First-principles data

TaVO4 [Cmmm]; r²SCAN; atomic volume: 11.1 Å³/atom
IrAgCd4Al2 intermetallic [#160], at 5 GPa; PBEsol; atomic volume: 18.2 Å³/atom
cadmium zinc indium oxide CdZnIn4O8 [#216], +0.75% uniaxial strain along [001]; PBE; atomic volume: 13.9 Å³/atom
MgZn2O3 [Imm2], at 10 GPa; MACE-MPA-0 (machine-learned potential); atomic volume: 11.5 Å³/atom
GeSi3 [Fmm2], -2% biaxial strain in the (100) plane; Tersoff (force field); atomic volume: 21.3 Å³/atom
bismuth antimonide Bi3Sb [#6], +0.75% uniaxial strain along [001]; PBE+D3; atomic volume: 34.8 Å³/atom
nickel sulfide NiS3 [#47]; PBEsol; atomic volume: 13.8 Å³/atom
CoAg2Cu intermetallic [#10]; PBEsol; atomic volume: 14.0 Å³/atom
cubic Laves phase SrAl2; PET-MAD-S 1.6 (machine-learned potential); atomic volume: 23.6 Å³/atom
scandium tantalum vanadium oxide Sc2TaVO8 [#82], +1.5% biaxial strain in the (001) plane; r²SCAN; atomic volume: 10.9 Å³/atom
As1 In2 P1 [#115]; PBE; atomic volume: 28.0 Å³/atom
InGa intermetallic [#166]; RPBE; atomic volume: 24.9 Å³/atom